DFT results

r2SCAN molecular dynamics predicts that one impact of a neutral 25 eV Cl atom on bare amorphous InGaZnO4 (incident along the normal, on a line that passes 0.86 Å from O 2.0 Å below the top and 1.02 Å from Zn 2.0 Å below the top, slab at 0 K) (remark: not checked against measurements; one trajectory, not a mean; a learned potential made the glass) has a relaxed depth of the remaining Cl relative to the host's highest atom, positive below of 0.8 Å, a number of the slab's bonds left broken between the atoms that remain, after relaxing of 6 and a number of new bonds in the slab between the atoms that remain, after relaxing of 7.